First-principles data

compound  symmetry  case  theory  remark  result
polar orthorhombic (Pca21) HfO2  -  (111) film at +3% biaxial strain, single domain, axis 1 the long one and 3 along the polarization as counted from fluorite  LDA  not checked against measurements  C11 317 GPa; C22 390 GPa; C33 387 GPa; C23 117 GPa; C13 86 GPa; C12 111 GPa
dimerized Si₀.₅Ge₀.₅(100) (2×1) precovered with one H per dimer atom and loaded with an additional 4.9 HCl per nm²  -  recoil ejection of SiCl3 from the surface, SiCl₃ launched as a whole with 3.918 eV along the outward normal, its Si having 1 bond to surface Ge and lying 1.18 Å below the outermost atom, 1.22 nm² surface cell, T = 0 K, single trajectory  r2SCAN molecular dynamics  -  strongest force attracting the SiCl₃ species back towards the surface 1.96 eV/Å; SiCl₃ displacement along the outward normal at peak force 0.800 angstrom; angle of departure from the surface normal as the recoiling SiCl₃ comes clear 7 °; lateral center-of-mass kinetic energy of SiCl₃ upon detachment from the surface 0.00 eV; kinetic energy of the SiCl₃ group about its centre of mass as it comes free 0.09 eV; Ek(slab) when the SiCl₃ gets clear of the surface 0.53 eV
the gas-phase dissociative ionization e⁻ + Zr(NEtMe) → Zr + NEtMe⁺ (rearranged) + 2 e⁻  -  -  B2GP-PLYP-D3(BJ)//ωB97X-D3(BJ)  not checked against measurements; a ground state's spin is unsure; an atom's spin-orbit lowering may be too small  thermochemical threshold at 0 K 8.68 eV
ligand-exchange equilibrium [MoO₂F₃(H₂O)]⁻ + HF ⇌ [MoOF₄(OH)]⁻ + H₂O in water  -  -  r2SCAN-D4/SMD//B3LYP-D4 with no outer waters  not checked against measurements, and ωB97M-V/SMD's mean absolute error on binding constants is 8.1 log units  logarithmic equilibrium constant log K at 25 °C -1.5
a-InGaO (In:Ga = 1:2)  -  O atom (bonded to 2 In and 1 Ga; 2.98 Å from the defect) at interstitial H (charge +1; as a hydroxyl; nearest metals Ga at 2.5 Å, In at 2.6 Å, In at 2.6 Å, In at 2.9 Å and In at 2.9 Å)  r2SCAN  not checked against measurements; a learned potential made the glass; includes a lasting rearrangement of the glass; without the cell's charged background, about 0.2 eV higher per unit of positive charge; with the core hole its sign may differ  initial-state O 1s core-level shift (CLS) from the mean O binding energy in the defect-free film -0.23 eV; initial-state chemical shift of the O 1s XPS binding energy from the same atom's defect-free value 0.03 eV
IGZO (InGaZnO₄)  No. 10  In-on-Ga antisite defect, Ga and Zn ordered in rows, charge 0, atom: In with 5 O at 2.07 to 2.22 Å, part of the defect  HSE06 ΔSCF on r2SCAN geometries  such values missed their lab check, which had only other elements  In 3d binding energy minus its site-averaged value in the defect-free lattice 0.13 eV
amorphous In-Zn oxide (In:Zn = 2:1)  -  In atom (bonded to 6 O; 2.66 Å from the defect) at interstitial H (charge +1; as a hydroxyl; nearest metals In at 2.4 Å, In at 2.7 Å, In at 2.8 Å, In at 2.9 Å and In at 3.3 Å)  r2SCAN  such values missed their lab check, which had only other elements; a learned potential made the glass; the sign means little, as η is near 1  ¹¹⁵In NQCC (C_Q) 189 MHz; quadrupolar asymmetry 0.92
decomposition of adsorbed CH₃CHCH₂N(CH₃)CH₃ to adsorbed CH₃CHCH₂ and adsorbed N(CH₃)₂ on Al-terminated θ-CuAl₂(001)  -  -  r2SCAN+rVV10//rev-vdW-DF2  the same calculation in rev-vdW-DF2 missed its lab check  intrinsic activation energy of the surface step, from the adsorbed reactant 1.21 eV
thermal ALD of WSi2 on Si-terminated tetragonal WSi2(112) from WO2Cl2, then Si2H6  -  doses: 10 Pa for 2 s then 100 Pa for 10 s, with 5 s purges  a mean-field microkinetic model on RPBE//rev-vdW-DF2 (worse than guessing on published processes)  this model missed its lab check; some by-products' volatility is assumed; saturation is unsure, as dense layers rebuild the surface; no growth of WSi2, with solid SiO2 favoured; that may be false, as this functional puts deposition too far uphill; not yet steady  net Si atom uptake per ALD cycle at 400 °C 0.048 atoms/nm²; net W atom uptake per ALD cycle at 400 °C 0.024 atoms/nm²
clean (110) facet of W  -  reaction HfCl4 → HfCl3* + Cl* at a full inhibitor layer of methanesulfonic acid (bound by MeSO3H → CH3SO3* + ½ H2; 6.1 per nm²), 1.48 nm² periodic slab, gas held at 10 Pa  transition-state theory on optB88-vdW//r2SCAN+rVV10  not checked against measurements; an inhibitor lifts off the surface, over an unknown barrier; from a constrained structure, not a true saddle; includes a rearrangement of the surface; the inhibitors move aside, over an unknown barrier; with estimated vibrations  Arrhenius activation energy for reaction from the adsorbed state (250 °C) 0.56 eV; decadic logarithm of the rate coefficient in s⁻¹ for reaction out of the adsorbed state at 250 °C 7.7; log10 of the site-normalised forward rate (s⁻¹) at 250 °C, reverse step neglected 3.6
gas-phase reaction Pd(acac)2 + HF → PdF(acac) + Hacac  -  acac: acetylacetonato  PBE0-D3(BJ)  not checked against measurements; the saddle lies below the separated products; the barrier from the reactants' complex may be much higher  one-step enthalpic barrier at 298 K, measured from the isolated reactants 62.8 kJ/mol; Eyring activation entropy of one step at 298 K and 1 bar, with separated reactants as reference -126 J/(mol K)
Mo(OH)Cl₄/β-Mo₂N(001) (mixed Mo/N termination)  -  -  r2SCAN+rVV10//rev-vdW-DF2  the same calculation in rev-vdW-DF2 missed its lab check; may include the slab's own magnetism  ΔEf [Mo(s), HCl(g), H₂O(g), H₂(g) reference] -8.01 eV